First-principles data

compound	space group	method	mixing energy relative to Ga3AlN2P2 and In3AlN2P2 in the Amm2 structure [meV atom⁻¹]
AlGa2InN2P2	Pm	PBEsol+D3	11.27